Simulation summary

Zn4Be3Ge3O13 (space group P-43n), (211) slab
functional: DFT (r2SCAN)
surface energy γ: 0.99 J m-2

(NH4)2K10NaZn6RhF28 (space group P1)
functional: hybrid DFT (HSE06)
computed SOC-corrected band gap: 4.44 eV